Formula	Case	Theory	Remark	TS imag. freq. (lower limit) [cm^-1]
amorphous SiO2 with a surface concentration of 1.4 free –OH sites/nm²	etch step (*O)3SiF + HF(g) + H2O(g) → (*O)2SiF2 + *OH + H2O(g) (HF breaking the Si-O back bond, with H2O as the proton's relay), Si site with initial bond lengths Si-F 1.58 Å and Si-O 1.62, 1.64, 1.66 Å, breaking the 1.66 Å bond, 1.45 nm² cell	r²SCAN+rVV10	one patch of a glass that a learned potential made; one site of one small amorphous model; the surface is metastable, as it has a lower form; so low a frequency is only rough	121